{"formula": "GdCoSi", "sg": "P4/nmm", "xc": "DFT (r2SCAN)", "single-crystal elastic constant C11 [GPa]": 190, "single-crystal elastic constant C12 [GPa]": 40.8, "single-crystal elastic constant C13 [GPa]": 68.1, "single-crystal elastic constant C33 [GPa]": 110, "single-crystal elastic constant C44 [GPa]": 67.0, "single-crystal elastic constant C66 [GPa]": 117}
{"formula": "Al₁₆Zn₁₃", "sg": "I4̄3m", "xc": "DFT (r2SCAN)", "single-crystal elastic constant C11 [GPa]": 121, "single-crystal elastic constant C12 [GPa]": 61.6, "single-crystal elastic constant C44 [GPa]": 21.8}
{"formula": "Cs2Mo3O9(SeO3)", "sg": "P63", "xc": "DFT (r2SCAN)", "single-crystal elastic constant C11 [GPa]": 119, "single-crystal elastic constant C12 [GPa]": 51.8, "single-crystal elastic constant C13 [GPa]": 23.3, "single-crystal elastic constant C33 [GPa]": 39.2, "single-crystal elastic constant C44 [GPa]": 12.4}
{"formula": "AlY₂Ge₆", "sg": "C2/m", "xc": "DFT (r2SCAN)", "single-crystal elastic constant C46 [GPa]": 1.0}
{"formula": "ZnCa₂N₂", "sg": "C2/m", "xc": "DFT (r2SCAN)", "single-crystal elastic constant C44 [GPa]": 22.1, "single-crystal elastic constant C55 [GPa]": 22.9, "single-crystal elastic constant C66 [GPa]": 39.5, "single-crystal elastic constant C15 [GPa]": 9.0, "single-crystal elastic constant C25 [GPa]": -5.4, "single-crystal elastic constant C35 [GPa]": 17.3}
{"formula": "MoBaF₅", "sg": "C2/c", "xc": "r2SCAN+U", "single-crystal elastic constant C11 [GPa]": 128, "single-crystal elastic constant C12 [GPa]": 15.5, "single-crystal elastic constant C13 [GPa]": 42.6, "single-crystal elastic constant C22 [GPa]": 88.1, "single-crystal elastic constant C23 [GPa]": 42.4, "single-crystal elastic constant C33 [GPa]": 84.0}
{"formula": "VTaO₅", "sg": "P4/n", "xc": "DFT (r2SCAN)", "single-crystal elastic constant C11 [GPa]": 156, "single-crystal elastic constant C12 [GPa]": -37.7, "single-crystal elastic constant C13 [GPa]": 24.6, "single-crystal elastic constant C33 [GPa]": 149, "single-crystal elastic constant C44 [GPa]": 47.2, "single-crystal elastic constant C66 [GPa]": 49.9}
{"formula": "AlRh₂Si₂", "sg": "P3̄m1", "xc": "DFT (r2SCAN)", "single-crystal elastic constant C11 [GPa]": 267, "single-crystal elastic constant C12 [GPa]": 97.1, "single-crystal elastic constant C13 [GPa]": 140, "single-crystal elastic constant C33 [GPa]": 373, "single-crystal elastic constant C44 [GPa]": 45.8, "single-crystal elastic constant C14 [GPa]": -3.6}
{"formula": "Mg5Ir", "sg": "C2/m", "xc": "DFT (r2SCAN)", "single-crystal elastic constant C46 [GPa]": -10.2}
{"formula": "In3AsTeSe2", "sg": "Cm", "xc": "r2SCAN+rVV10", "single-crystal elastic constant C44 [GPa]": 19.6, "single-crystal elastic constant C55 [GPa]": 17.2, "single-crystal elastic constant C66 [GPa]": 11.5, "single-crystal elastic constant C15 [GPa]": -0.1, "single-crystal elastic constant C25 [GPa]": 5.5, "single-crystal elastic constant C35 [GPa]": -6.6}
{"formula": "InAu₂SbSe₄", "sg": "P1", "xc": "r2SCAN+rVV10", "single-crystal elastic constant C45 [GPa]": -1.8, "single-crystal elastic constant C46 [GPa]": 1.5, "single-crystal elastic constant C56 [GPa]": 0.9}
{"formula": "IrNiSr₂O₆", "sg": "P1", "xc": "r2SCAN+U", "single-crystal elastic constant C45 [GPa]": 1.9, "single-crystal elastic constant C46 [GPa]": 1.8, "single-crystal elastic constant C56 [GPa]": 2.0}
{"formula": "Sc₄Sb₂O", "sg": "I4/mmm", "xc": "DFT (r2SCAN)", "single-crystal elastic constant C11 [GPa]": 190, "single-crystal elastic constant C12 [GPa]": 63.1, "single-crystal elastic constant C13 [GPa]": 65.7, "single-crystal elastic constant C33 [GPa]": 93.6, "single-crystal elastic constant C44 [GPa]": 33.8, "single-crystal elastic constant C66 [GPa]": 72.8}
{"formula": "Ag₃O₄", "sg": "P2₁/c", "xc": "DFT (r2SCAN)", "single-crystal elastic constant C11 [GPa]": 74.7, "single-crystal elastic constant C12 [GPa]": 72.8, "single-crystal elastic constant C13 [GPa]": 65.0, "single-crystal elastic constant C22 [GPa]": 164, "single-crystal elastic constant C23 [GPa]": 65.8, "single-crystal elastic constant C33 [GPa]": 157}
{"formula": "SnMnZnSe₄", "sg": "Imma", "xc": "DFT (r2SCAN)", "single-crystal elastic constant C11 [GPa]": 94.4, "single-crystal elastic constant C12 [GPa]": 29.5, "single-crystal elastic constant C13 [GPa]": 50.2, "single-crystal elastic constant C22 [GPa]": 115, "single-crystal elastic constant C23 [GPa]": 54.8, "single-crystal elastic constant C33 [GPa]": 85.9}
{"formula": "InZn₆Y₂", "sg": "P3̄m1", "xc": "DFT (r2SCAN)", "single-crystal elastic constant C11 [GPa]": 105, "single-crystal elastic constant C12 [GPa]": 62.3, "single-crystal elastic constant C13 [GPa]": 67.3, "single-crystal elastic constant C33 [GPa]": 112, "single-crystal elastic constant C44 [GPa]": 35.3, "single-crystal elastic constant C14 [GPa]": 21.4}
{"formula": "La3CoRu", "sg": "P21/m", "xc": "DFT (r2SCAN)", "single-crystal elastic constant C46 [GPa]": 0.3}
{"formula": "BeZnS₂", "sg": "Cm", "xc": "DFT (r2SCAN)", "single-crystal elastic constant C11 [GPa]": 172, "single-crystal elastic constant C12 [GPa]": 37.8, "single-crystal elastic constant C13 [GPa]": 52.2, "single-crystal elastic constant C22 [GPa]": 157, "single-crystal elastic constant C23 [GPa]": 59.6, "single-crystal elastic constant C33 [GPa]": 156}
{"formula": "Sr₂GeAsN", "sg": "P2₁/m", "xc": "DFT (r2SCAN)", "single-crystal elastic constant C11 [GPa]": 114, "single-crystal elastic constant C12 [GPa]": 22.0, "single-crystal elastic constant C13 [GPa]": 32.6, "single-crystal elastic constant C22 [GPa]": 89.7, "single-crystal elastic constant C23 [GPa]": 32.0, "single-crystal elastic constant C33 [GPa]": 84.5}
{"formula": "FeMn₂", "sg": "Cm", "xc": "DFT (r2SCAN)", "single-crystal elastic constant C11 [GPa]": 178, "single-crystal elastic constant C12 [GPa]": 67.4, "single-crystal elastic constant C13 [GPa]": 36.5, "single-crystal elastic constant C22 [GPa]": 126, "single-crystal elastic constant C23 [GPa]": 89.6, "single-crystal elastic constant C33 [GPa]": 168}
{"formula": "C₇H₁₂N₂O₂", "sg": "P1̄", "xc": "r2SCAN+rVV10", "single-crystal elastic constant C11 [GPa]": 31.7, "single-crystal elastic constant C12 [GPa]": 9.6, "single-crystal elastic constant C13 [GPa]": 17.7, "single-crystal elastic constant C22 [GPa]": 29.3, "single-crystal elastic constant C23 [GPa]": 10.4, "single-crystal elastic constant C33 [GPa]": 29.6}
{"formula": "FeNiY₂O₆", "sg": "P2₁/c", "xc": "r2SCAN+U", "single-crystal elastic constant C44 [GPa]": 97.2, "single-crystal elastic constant C55 [GPa]": 75.5, "single-crystal elastic constant C66 [GPa]": 72.1, "single-crystal elastic constant C15 [GPa]": -0.7, "single-crystal elastic constant C25 [GPa]": -1.7, "single-crystal elastic constant C35 [GPa]": 4.8}
{"formula": "C₁₀H₁₀N₈Ni", "sg": "P1̄", "xc": "r2SCAN+rVV10", "single-crystal elastic constant C45 [GPa]": -0.9, "single-crystal elastic constant C46 [GPa]": 1.9, "single-crystal elastic constant C56 [GPa]": -1.1}
{"formula": "InPd₃Sr₃", "sg": "Cmcm", "xc": "DFT (r2SCAN)", "single-crystal elastic constant C44 [GPa]": 20.5, "single-crystal elastic constant C55 [GPa]": 21.8, "single-crystal elastic constant C66 [GPa]": 23.6}
{"formula": "Zn₅Cu₂Pd", "sg": "I4/mmm", "xc": "DFT (r2SCAN)", "single-crystal elastic constant C11 [GPa]": 179, "single-crystal elastic constant C12 [GPa]": 87.7, "single-crystal elastic constant C13 [GPa]": 130, "single-crystal elastic constant C33 [GPa]": 139, "single-crystal elastic constant C44 [GPa]": 85.0, "single-crystal elastic constant C66 [GPa]": 50.0}
{"formula": "Sn₃Nb₄Ti₄", "sg": "I4/mmm", "xc": "DFT (r2SCAN)", "single-crystal elastic constant C11 [GPa]": 190, "single-crystal elastic constant C12 [GPa]": 127, "single-crystal elastic constant C13 [GPa]": 99.0, "single-crystal elastic constant C33 [GPa]": 233, "single-crystal elastic constant C44 [GPa]": 65.6, "single-crystal elastic constant C66 [GPa]": 73.5}
{"formula": "AuBiO₂", "sg": "C2/m", "xc": "DFT (r2SCAN)", "single-crystal elastic constant C44 [GPa]": 19.8, "single-crystal elastic constant C55 [GPa]": 19.4, "single-crystal elastic constant C66 [GPa]": 5.5, "single-crystal elastic constant C15 [GPa]": 14.3, "single-crystal elastic constant C25 [GPa]": 6.4, "single-crystal elastic constant C35 [GPa]": -2.9}
{"formula": "LaRh2Ga", "sg": "Pmmn", "xc": "DFT (r2SCAN)", "single-crystal elastic constant C44 [GPa]": 21.8, "single-crystal elastic constant C55 [GPa]": 21.1, "single-crystal elastic constant C66 [GPa]": 34.2}
{"formula": "Mn₄P₃O₁₂", "sg": "Cc", "xc": "r2SCAN+U", "single-crystal elastic constant C46 [GPa]": 2.7}
{"formula": "Sr3Ni4Zn2", "sg": "C2/m", "xc": "DFT (r2SCAN)", "single-crystal elastic constant C46 [GPa]": 8.7}
{"formula": "CsCuZrSe3", "sg": "Cmcm", "xc": "r2SCAN+rVV10", "single-crystal elastic constant C11 [GPa]": 95.7, "single-crystal elastic constant C12 [GPa]": 19.4, "single-crystal elastic constant C13 [GPa]": 14.5, "single-crystal elastic constant C22 [GPa]": 50.7, "single-crystal elastic constant C23 [GPa]": 20.5, "single-crystal elastic constant C33 [GPa]": 123}
{"formula": "AlWIr₂", "sg": "P4/mmm", "xc": "DFT (r2SCAN)", "single-crystal elastic constant C11 [GPa]": 606, "single-crystal elastic constant C12 [GPa]": 130, "single-crystal elastic constant C13 [GPa]": 198, "single-crystal elastic constant C33 [GPa]": 467, "single-crystal elastic constant C44 [GPa]": 208, "single-crystal elastic constant C66 [GPa]": 143}